Simulation summary

Crystal; System; Functional; Remark; Length of the Br-Ru bond to the substrate [Å]; Height above the topmost non-hydrogen atom of the adsorbate-free surface [Å]
Ru(0001) with 1 ML of H in fcc sites; Br atom (bonded to 3 Ru of the surface) of adsorbed atomic Br, adsorption density 0.99 nm⁻²; r²SCAN+rVV10; a bond of the surface opens; 2.62; 2.1